{"compound": "amorphous In-Ga-Zn oxide (In:Ga:Zn = 1:3:6)", "system": "metal atom (of those within 4 Å) whose 1s level changes most at an O vacancy (charge +2)", "method": "r2SCAN ΔSCF", "remark": "not checked against measurements; a learned potential made the glass; without the cell's charged background, about 0.2 eV higher per unit of positive charge; most sites include a lasting rearrangement of the glass", "core-level Ga 2p binding-energy shift (relative to its element's mean in the defect-free film, mean over 7 sites where that is Ga) [eV]": 0.42, "core-level Ga 2p binding-energy shift (relative to its element's mean in the defect-free film, lowest of 7 sites where that is Ga) [eV]": -0.18, "core-level Ga 2p binding-energy shift (relative to its element's mean in the defect-free film, highest of 7 sites where that is Ga) [eV]": 0.78, "core-level In 3d binding-energy shift (relative to its element's mean in the defect-free film, mean over 6 sites where that is In) [eV]": 0.47, "core-level In 3d binding-energy shift (relative to its element's mean in the defect-free film, lowest of 6 sites where that is In) [eV]": 0.14, "core-level In 3d binding-energy shift (relative to its element's mean in the defect-free film, highest of 6 sites where that is In) [eV]": 0.67}